First-principles data

crystal & system & functional & largest nitrogen–titanium–sulfur bond angle [deg] \\
\hline
gaseous Ti(NMe2)3(SMe)⁻ & doublet, anion of: tris(dimethylamido)(methanethiolato)titanium & ωB97X-D3(BJ) & 112 \\